When a Pca2_1 ZrO2 (010) slab in vacuum (6 cation layers) (polar axis c, 2×1 cell, bare, doped with 2 La for Zr and 1 O vacancy per 54 Å² cell, dopants in the second cation layer) is calculated with r2SCAN+rVV10 (remark: this method missed its lab check; the doped film is only metastable with the dopants in the middle), the segregation energy from the film's middle (negative if favorable) is -0.024 eV per La. We ran PW6B95-D3(BJ)//ωB97X-D3(BJ) on the reactant complex of the gas-phase insertion TaH3Cp2 + SiCl2 → TaH2(SiHCl2)Cp2 (singlet) (remark: not checked against measurements) and found that its enthalpy at 298 K relative to the separated reactants is -91.8 kJ/mol. We ran RPBE on rescaled rev-vdW-DF2 geometries on one Mn atom filling a monovacancy 4.4 Å beneath the Ru(10-11) surface (remark: the same calculation in rev-vdW-DF2 missed its lab check on pure metals) and found that its substitution energy (Mn taken from a free Mn atom, Ru returned to solid Ru) is -3.21 eV. We ran r²SCAN on the Ga_Hf–C_O center in HZO (space group Pc) (polar orthorhombic phase, Hf and Zr in alternate (001) planes, charge -3, on the O site with 2 Hf at 2.12 to 2.24 Å and 2 Zr at 2.15 to 2.26 Å) and found that its Bader charge of Zr (one atom 2.8 Å from the defect's centre) is 2.50 e, its Bader charge of Hf (one atom 2.8 Å from the defect's centre) is 2.54 e, its Bader charge of O (mean over 2 atoms 3.0 Å from the defect's centre) is -1.33 e, its Bader charge of O (one atom 3.3 Å from the defect's centre) is -1.35 e, its Bader charge of O (one atom 3.5 Å from the defect's centre) is -1.33 e and its Bader charge of O (mean over 2 atoms 3.6 Å from the defect's centre) is -1.34 e.